Computed values

Q: What does LDA give for CuAlSTe [I212121]?
A: The electron effective mass is 0.19 m₀.

Q: What does r2SCAN give for B4PAs2Sb [R3m]?
A: The mean atomic volume is 14.2 Å3/atom.